With HSE06, we obtain for the H-Hf pair (H_i–Hf_Y) in cubic yttrium(III) oxide (charge -1, spin 1/2, on the Y site with 6 O at a mean 2.28 Å, about C1 symmetry, nucleus: Y with 6 O at 2.23 to 2.45 Å, with the most spin) (remark: hardly checked against measurements for such a metal; the orbital term is left out, and may be large; the isotropic part lacks core polarization) a ⁸⁹Y Fermi contact coupling a_iso of -35.1 MHz and an anisotropic ⁸⁹Y hyperfine parameter b (A∥ = a + 2b) of -3.72 MHz. With r²SCAN, we obtain for a Si dangling bond bonded to three C atoms near the interface between nitrided SiO2 and the polar faces of 4H-SiC (0.7 Å into the 4H-SiC from interface 1, the Si face, (0001), of 4H-SiC against nitrided SiO2, total charge 0, reaction: Si• + H2S → Si-SH + H) (remark: one path at one site in one model; the bonds that change differ from those named; not checked against measurements) an energy of the initial state with respect to the neutral dangling bond plus free H2S of 0.63 eV.